Simulation summary

[PBEsol ΔSCF on r2SCAN+rVV10 geometries] pristine NiSi(010) in the Pnma setting with b as the smallest lattice parameter, surface Ni atom (bonded to 4 Si, and to Si of the adsorbate; level with the adsorbate-free surface's top heavy atom) beside reacted Si2H6 (split into H4Si2 (on Ni) and 2 × H (on Si)), θ = 0.89 nm⁻² (remark: its lab check passed, but had no case like this; the thin slab distorts; the surface is metastable, as it has a lower form; other products may be lower): core-level Ni 2p3/2 binding-energy shift (relative to the substrate's own line) = -0.39 eV